Fe3PtAl4 (P4/mmm) was studied in DFT-PBEsol, where its DOS within ~0.4 eV of E_F equals 0.794 states/eV per atom, its spin polarisation of the electronic states near the Fermi level equals -39.17 % and its maximum local spin moment equals 0.569 μB.

Within vdW-DF-cx, a bromine dopant on a sulfur site (BrS) in 2H-niobium disulfide (#194) (25% Br) is found to have a DOS within ~0.4 eV of E_F of 0.448 states/eV per atom.

Cu₂In₂S₃Te (#5) was studied in TPSS (remark: doubtful: it includes the strain energy of another functional's geometry), where its ΔH_f equals -0.35 eV per atom.

Within DFT (LDA), a film, in (100) orientation, of TaIr₂Ga (about 8 Å thick ({110} on the underlying tetragonal axes), with In for the outermost Ga) is found to have a work function φ of 4.61 eV.

Within DFT-HSE06, the (100) surface of Rb2PdSe2 (Immm) (7.6 Å film) (remark: doubtful: it includes the strain energy of another functional's geometry) is found to have a surface formation energy of 0.59 J/m².

The (0001) facet of NpBr₃ (neptunium tribromide) (#176) (6.5 Å film) was studied in PET-OMat-S (machine-learned potential), where its surface formation energy equals 0.27 J/m².

Within DFT-PBEsol, B1 gallium phosphide(001) (12.7 Å film) is found to have a DOS within ~0.2 eV of E_F of 0.591 states/eV per atom.

Within DFT-r2SCAN, a neutral Au-on-La antisite in La2PtAu3Al4 (P-4m2) (30-atom cell, from the pure elements) is found to have a formation energy of 3.45 eV.